Simulation summary

K4NbO12Ta3 (Im-3m, No. 229) by PBEsol (remark: doubtful) => orientationally averaged effective hole mass (harmonic average) 1.454 mₑ
CaKO4RbSn (P2/m, No. 10) by mBEEF (remark: doubtful) => orientationally averaged effective hole mass (harmonic average) 1.591 mₑ
BaBiO6V (P312, No. 149) by PBEsol (remark: doubtful) => orientationally averaged effective hole mass (harmonic average) 2.102 mₑ
Al4CuO8Sc (R3m, No. 160) by LDA (remark: doubtful) => orientationally averaged effective hole mass (harmonic average) 4.844 mₑ
Bi4Br2ClIS4 (Fmm2, No. 42) by rVV10 (remark: doubtful: it relaxed to a cell whose proportions differ from the given one's by over 8%) => orientationally averaged effective hole mass (harmonic average) 0.723 mₑ, Γ-point frequency of the computational cell's topmost phonon branch 264.7 1/cm, alloy formation enthalpy from the Pmm2 parent compounds Bi2S2BrI and Bi2S2BrCl 6.803 meV per atom
CdSb4Si2Zn (I-4, No. 82) by PBEsol => orientationally averaged effective hole mass (harmonic average) 0.070 mₑ, G_VRH 27.70 GPa, Hill-averaged Young's modulus 70.90 GPa, stiffness matrix element C11 79.88 GPa, stiffness matrix element C12 40.17 GPa, stiffness matrix element C13 41.69 GPa
Al3Cu3Se8Si (P-4, No. 81) by r2SCAN => orientationally averaged effective hole mass (harmonic average) 0.666 mₑ
Na3H2F (P-3m1) by PBEsol+D3(BJ) (remark: doubtful) => orientationally averaged effective hole mass (harmonic average) 2.108 mₑ